Computed values

A C atom (bonded to H, 2 C and Hf, and to Hf of the surface) of intact adsorbed HfCp(NMe2)3 on HfO2(001) (monoclinic, hydroxylated, bridging OH at 7.6 nm⁻²) (θ = 0.95 nm⁻²) was studied in r²SCAN+rVV10 (remark: partly dissociated, with a bond stretched by over 18%; at best metastable, as a reacted form is lower), where its r(C-H) equals 1.08 angstrom, its minimum bond distance r_min(C–C) equals 1.41 angstrom, its longest C–C bond length equals 1.44 angstrom, its r(C-Hf) equals 2.73 angstrom, its r(C_ads–Hf_surf) equals 2.78 angstrom and its Δz above the uppermost heavy atom of the adsorbate-free surface equals 1.4 angstrom.